SiSn in Cm, +4.5% shear deformation between [100] and [010]
functional: PW91
calculated electronic band gap: 0.00 eV

InSe, sheet, -0.75% biaxial strain in its plane
functional: LDA
conduction band minimum below the vacuum level: 4.76 eV

MoW$_3$GeSi$_7$ in Cm
functional: PET-MAD-S 1.6 (machine-learned potential)
minimum optical phonon frequency ω$_{min}$ at the Γ point (imaginary modes negative): 106.6 cm-1

GeSbCl in P3m1
functional: PET-OMAD-S (machine-learned potential)
remark: doubtful: it relaxed to a cell whose proportions differ from the given one's by over 8%
E$_{form}$: -0.06 eV atom⁻¹